Computed values

Cu4Si [#87], +2.25% uniaxial deformation along [001] / r2SCAN (remark: without LO-TO splitting) / highest-frequency Γ mode without LO–TO splitting 284 1/cm
PdNi2Sn4 [R-3m], at 8 GPa / HSE06 / electronic density of states near the Fermi level (within about 0.2 eV) 0.250 states/eV per atom